| formula | symmetry | case | theory | remark | result |
|---|---|---|---|---|---|
| tetragonal Ni-Pd compound Ni7Pd9 | I4/mmm, tetragonal | - | LDA | doubtful | electronic density of states near the Fermi level (within about 0.4 eV) 1.640 states/eV per atom; spin polarization P close to the Fermi level -47.18 %; maximum local spin moment 0.797 Bohr magnetons |
| orthorhombic titanium iridium germanide (TiIrGe) | Pnma, orthorhombic | - | PBEsol | - | electronic density of states near the Fermi level (within about 0.4 eV) 0.675 states/eV per atom; Voigt–Reuss–Hill shear modulus 83.37 GPa; Hill Young's modulus E_H 220.5 GPa; Hill-averaged Poisson ratio 0.323; polycrystalline longitudinal sound velocity 5.252 km/s; isotropic aggregate V_S 2.688 km/s |
| paramontroseite VO2 | - | -2.4% (010) biaxial strain | vdW-DF-C09 | - | electronic density of states near the Fermi level (within about 0.4 eV) 0.514 states/eV per atom; spin polarization P close to the Fermi level 86.21 %; maximum local spin moment 0.985 Bohr magnetons |
| trigonal tungsten molybdenum oxide (WMo2O8) | P-3m1, trigonal | - | rev-vdW-DF2 | - | electronic density of states near the Fermi level (within about 0.4 eV) 0.285 states/eV per atom |
| RaCrS2 | P4/nmm | no spin | r2SCAN | - | electronic density of states near the Fermi level (within about 0.4 eV) 1.438 states/eV per atom; E − E(FM start) 2342 meV per Cr atom |
| monoclinic AuAgGe4P4 | P2/c, monoclinic | - | LDA | - | electronic density of states near the Fermi level (within about 0.4 eV) 0.302 states/eV per atom |
| orthorhombic La-Fe-Sn compound La3Fe2Sn7 | Cmmm, orthorhombic | - | r2SCAN | - | electronic density of states near the Fermi level (within about 0.4 eV) 0.578 states/eV per atom; spin polarization P close to the Fermi level -36.01 %; maximum local spin moment 2.107 Bohr magnetons |
| monoclinic strontium manganese nickel silicide (SrMnNiSi2) | C2, monoclinic | - | PBEsol | - | electronic density of states near the Fermi level (within about 0.4 eV) 0.640 states/eV per atom; spin polarization P close to the Fermi level -13.74 %; maximum local spin moment 1.690 Bohr magnetons |
| Li2MgY3S6 | C2/m | - | PBEsol | - | electronic density of states near the Fermi level (within about 0.4 eV) 0.219 states/eV per atom; Voigt–Reuss–Hill shear modulus 40.88 GPa; Hill Young's modulus E_H 101.4 GPa; Hill-averaged Poisson ratio 0.240; polycrystalline longitudinal sound velocity 5.779 km/s; isotropic aggregate V_S 3.378 km/s |
| orthorhombic tantalum cobalt telluride (TaCoTe5) | Cmcm, orthorhombic | - | optB88-vdW | - | electronic density of states near the Fermi level (within about 0.4 eV) 0.570 states/eV per atom |
| orthorhombic Hf-Mo compound Hf11Mo | Immm, orthorhombic | - | r²SCAN+SOC | - | electronic density of states near the Fermi level (within about 0.4 eV) 1.081 states/eV per atom |
| NbTeSe | P-3m1 | - | vdW-DF | - | electronic density of states near the Fermi level (within about 0.4 eV) 0.614 states/eV per atom |